HSE06 hybrid DFT run on HfSnSi2O8 [I-4m2], In substituting for Si (site 1 of 2), 12.5% In finished: computed widest band gap in the vicinity of the Fermi level = 4.074 eV, computed gap between the highest occupied and lowest unoccupied levels = 0.113 eV, M_tot per cell = 0.997 Bohr magnetons, largest single-site spin moment (m_max) = 0.135 Bohr magnetons
r2SCAN meta-GGA run on HfTa [R3̄m], (112̄0) facet, 9.1 Å thick film (remark: doubtful: it includes the strain energy of another functional's geometry) finished: surface energy σ = 2.05 J m⁻²
DFT (PBE) run on NaSn₂As₂ [R3̄m], Si atom occupying an As lattice site (Si_As), 1 of 14 replaced finished: ΔE_sub = 1.37 eV
DFT (PBEsol) run on HfZr5N8 [R-3m] finished: electron band mass = 0.24 m0
r2SCAN meta-GGA run on Sn3Si15Ge16Sb2 [Cm], middle pair (remark: doubtful: it includes the strain energy of another functional's geometry) finished: energy of the pair relative to the two isolated defects = -0.028 eV
r2SCAN meta-GGA run on PtCu₂ [P2₁/m], (010) facet, 6.8 Å thick film finished: density of states within about 0.2 eV of the Fermi energy = 0.458 states/eV per atom
r2SCAN meta-GGA run on YSc3Al2N6 [Pm] finished: electron band mass = 0.53 m0
PBE+D3(BJ) run on Ti2Sn2S7Se [P3m1], Ta substituting for Sn (site 2 of 2), 1 in 6 finished: unit-cell edge length a = 3.538 angstrom, c lattice constant = 23.10 angstrom, average nearest-neighbor distance at the 6-coordinate dopant site = 2.455 angstrom, ΔV/V (per-atom volumes) = -0.392 %
DFT (PBE) run on fcc copper, substitutional Zn dopant (Zn_Cu), 1 of 27 replaced finished: ΔE_sub = -0.32 eV
DFT-LDA run on BiSbTe₃, 2D slab, with +3% equibiaxial strain applied in the sheet plane finished: ionisation energy = 5.48 eV
MEAM (force field) run on CoPd [C2/m] finished: volume = 12.9 A^3/atom
DFT-LDA run on InGaMgO₄ [R3m], (112̄0) facet, 6.7 Å thick film finished: ionisation energy = 6.31 eV
DFT-LDA run on TiPtPd₂Si₄ [Pm] finished: density of states within about 0.4 eV of the Fermi energy = 0.362 states/eV per atom
DFT (PBEsol) run on CrNb₂CN₂ [Immm], (001) facet, 13.8 Å thick film finished: work function Φ = 3.51 eV
DFT (PBEsol) run on MgCd₂S₃ [P6₃mc], Hg atom occupying a Cd lattice site (Hg_Cd) (site 2 of 2), 1 of 12 replaced (remark: doubtful: it includes the strain energy of another functional's geometry) finished: ΔE_sub = 0.76 eV
vdW-DF2 run on 2H-WTe2 [P63/mmc], sheet, 4 layers (remark: doubtful) finished: electron band mass = 0.34 m0
r2SCAN meta-GGA run on SnGe3Si2N8 [Pm], neutral N vacancy (site 3 of 8), 42-atom cell (remark: doubtful) finished: M_tot per cell = 1 Bohr magnetons
DFT (PBE) run on iron tetraboride [Pnnm], (010) facet, 10.6 Å thick film finished: work function Φ = 5.77 eV
SevenNet-0 (machine-learned potential) run on Co₂PtPd [Pmmm] finished: lowest zone-centre optic mode frequency (negative when imaginary) = 64.54 cm⁻¹
revTPSS run on Ga₈P₅N₃ [I4̄m2] finished: computed band gap = 0.00 eV
DFT (PBEsol) run on MnP-type PdSi [Pnma], (001) surface, 15.2 Å film finished: work function Φ = 4.68 eV
HSE06@PBE run on aluminum oxychloride [Pmmn], 2D slab, 1-layer finished: computed band gap = 7.37 eV
optB86b-vdW run on rutile tin dioxide [P4₂/mnm], (001) facet, 6.5 Å thick film finished: electron affinity χ = 6.37 eV [observed: SnO2 (P42/mnm): electron affinity 4.5 eV]
DFT-LDA run on zircon-type hafnium silicate, (110) facet, 7.0 Å thick film (remark: doubtful: it includes the strain energy of another functional's geometry) finished: surface energy σ = 1.78 J m⁻²
LAK run on Hf3Ge2 [P4/mbm], Al substituting for Ge, 1 in 12 finished: density of states within about 0.4 eV of the Fermi energy = 0.561 states/eV per atom
PBE+D3(BJ) run on Mo₂S₂SeTe [P3m1] finished: unit-cell edge length a = 3.259 angstrom, c lattice constant = 12.62 angstrom
rVV10 run on InGaSSe [P63mc], sheet, 1 layer (remark: doubtful: it includes the strain energy of another functional's geometry) finished: formation energy per atom = -0.47 eV/atom
PET-OMat-S (machine-learned potential) run on In8Ga4PNSb10 [P3m1] finished: volume = 31.8 A^3/atom
MS2 run on rock-salt zinc oxide, (001) facet, 4.3 Å thick film (remark: doubtful: it includes the strain energy of another functional's geometry) finished: surface energy σ = 0.76 J m⁻²
DFT (PBE) run on magnesium metagermanate [C2/m] finished: electron band mass = 0.30 m0
DFT (PBEsol) run on AlCu [P6̄m2], (112̄0) facet, 5.5 Å thick film finished: density of states within about 0.2 eV of the Fermi energy = 0.485 states/eV per atom
DFT-LDA run on ordered In₀.₅Ga₀.₅N, (010)-cut slab, thickness ≈ 12 Å, indices referred to the ordered cell, Sc substituted for the outermost In finished: computed min. direct gap = 1.007 eV